DFT results

Within r2SCAN+rVV10, TiTa5Ru6 [P2/m] (at 12 GPa) is found to have a DOS near E_F (about ±0.4 eV) of 0.541 states/eV per atom.

MoCrO4 [No. 65] was studied in SCAN (remark: doubtful: the cell's symmetry or starting geometry may have kept it from a lower structure), where its DOS near E_F (about ±0.4 eV) equals 0.140 states/eV per atom and its largest local magnetic moment (spin contribution) equals 2.707 μ_B.

Within LAK, NbW6MoPt4 [No. 6] is found to have a DOS near E_F (about ±0.4 eV) of 0.604 states/eV per atom.

Within r2SCAN meta-GGA, Au3Cu5Sb8 [P-3m1] (-1% biaxial strain in the (0001) plane) is found to have a DOS near E_F (about ±0.4 eV) of 0.417 states/eV per atom, a ΔE vs. the undeformed cell of 1.780 meV/atom and a mean biaxial stress (tension positive) of -1.429 GPa.

Within optB88-vdW, Sn2SSe3 [P-3m1] (remark: doubtful) is found to have a DOS near E_F (about ±0.4 eV) of 0.464 states/eV per atom.

Within GGA-PBEsol, TaHf7Si8 [Pmmm] is found to have a DOS near E_F (about ±0.4 eV) of 0.498 states/eV per atom.

CoNi4Si10 [No. 12] ((001) plane strained biaxially by -0.5%) was studied in GGA-PBEsol, where its DOS near E_F (about ±0.4 eV) equals 0.220 states/eV per atom, its ΔE vs. the undeformed cell equals 0.510 meV/atom and its mean biaxial stress (tension positive) equals -1.051 GPa.

V2AgO4 [I41/amd] (spins ferromagnetic) was studied in RPBE, where its DOS near E_F (about ±0.4 eV) equals 0.741 states/eV per atom, its spin polarisation in the vicinity of the Fermi level equals 98.85 % and its largest local magnetic moment (spin contribution) equals 1.500 μ_B.

Co2OS [No. 115] (magnetic moments reversed on every other (110) plane) was studied in PBE+D2, where its DOS near E_F (about ±0.4 eV) equals 1.224 states/eV per atom and its largest local magnetic moment (spin contribution) equals 0.002 μ_B.

Within r2SCAN+SOC, Ba2CaNb3O9 [Cmmm] is found to have a DOS near E_F (about ±0.4 eV) of 0.239 states/eV per atom.

ZrCo6Ge3Si3 [No. 187] (-0.8% [1-100] uniaxial strain) was studied in LAK, where its DOS near E_F (about ±0.4 eV) equals 0.505 states/eV per atom.

In3Na5O4 [I4/mmm] was studied in r2SCAN meta-GGA, where its DOS near E_F (about ±0.4 eV) equals 0.325 states/eV per atom.

Ru2Cl3Br3 [Pm] was studied in r2SCAN meta-GGA (remark: doubtful), where its DOS near E_F (about ±0.4 eV) equals 0.551 states/eV per atom.

TiMoCo2Si2 [Pmn21] was studied in r2SCAN+rVV10, where its DOS near E_F (about ±0.4 eV) equals 0.542 states/eV per atom.

Within LAK, In3SbBi2 [Pmm2] (+2% biaxial strain in the (001) plane) (remark: doubtful) is found to have a DOS near E_F (about ±0.4 eV) of 0.272 states/eV per atom.

Within GGA-PBE, TiVW2N2 [No. 20] ((001) plane strained biaxially by -2%) is found to have a DOS near E_F (about ±0.4 eV) of 0.443 states/eV per atom, a ΔE vs. the undeformed cell of 16.08 meV/atom and a mean biaxial stress (tension positive) of -11.33 GPa.

Within GGA-PBEsol, Ge3NbSe8 [No. 221] (at 4.5 gigapascals) is found to have a DOS near E_F (about ±0.4 eV) of 0.622 states/eV per atom.

Hf5Ge3 [No. 193] was studied in GGA-PBE, where its DOS near E_F (about ±0.4 eV) equals 0.515 states/eV per atom.

LiRuSn4 [I4/mcm] was studied in GGA-PBE, where its DOS near E_F (about ±0.4 eV) equals 0.355 states/eV per atom.

Within DFT-LDA, pyrite IrTe2 is found to have a DOS near E_F (about ±0.4 eV) of 0.671 states/eV per atom.

VNbN2 [No. 150] (keeping the TaNbN2 lattice) was studied in GGA-PBEsol, where its DOS near E_F (about ±0.4 eV) equals 0.307 states/eV per atom.

ReMo3S8 [No. 44] was studied in optB88-vdW, where its DOS near E_F (about ±0.4 eV) equals 0.258 states/eV per atom.

Within WC, Ti3ReS8 [No. 187] (remark: doubtful) is found to have a DOS near E_F (about ±0.4 eV) of 0.421 states/eV per atom.

ordered Sn1.5Ge1.5As4 [No. 166] (at 2 gigapascals) was studied in GGA-PBE, where its DOS near E_F (about ±0.4 eV) equals 0.564 states/eV per atom.

Within GGA-PBEsol, Ti4TaNb2Al9 [No. 47] (under biaxial strain of +3% in the (010) plane, other dimensions fixed) is found to have a DOS near E_F (about ±0.4 eV) of 0.633 states/eV per atom.

ordered Hf0.5Ti0.5WO4 [No. 47] (under biaxial strain of -2.4% in the (010) plane, other dimensions fixed) was studied in GGA-PBE, where its DOS near E_F (about ±0.4 eV) equals 0.556 states/eV per atom, its ΔE vs. the undeformed cell equals 26.07 meV/atom and its mean biaxial stress (tension positive) equals -15.63 GPa.

Ta5C3 [No. 193] was studied in GGA-PBEsol, where its DOS near E_F (about ±0.4 eV) equals 0.512 states/eV per atom.

Within GGA-PBE, AuAg9In2 [No. 65] is found to have a DOS near E_F (about ±0.4 eV) of 0.297 states/eV per atom.

Within GGA-PBEsol, Fe3Pt4Ni5 [No. 38] ((010) plane strained biaxially by +4.5%) (remark: doubtful: the average over energy may be far from the value at the Fermi level itself, and can even change the other way) is found to have a DOS near E_F (about ±0.4 eV) of 0.974 states/eV per atom.

MnVO4 [No. 14] ((010) plane strained biaxially by +0.8%) was studied in WC, where its DOS near E_F (about ±0.4 eV) equals 0.337 states/eV per atom, its spin polarisation in the vicinity of the Fermi level equals 60.53 % and its largest local magnetic moment (spin contribution) equals 3.023 μ_B.

WSiC2 [Pm] was studied in r2SCAN meta-GGA, where its DOS near E_F (about ±0.4 eV) equals 0.321 states/eV per atom.

Pb3HfNb2O9 [No. 65] ((001) plane strained biaxially by +2.4%) was studied in GGA-PBE, where its DOS near E_F (about ±0.4 eV) equals 0.323 states/eV per atom and its mean biaxial stress (tension positive) equals 7.145 GPa.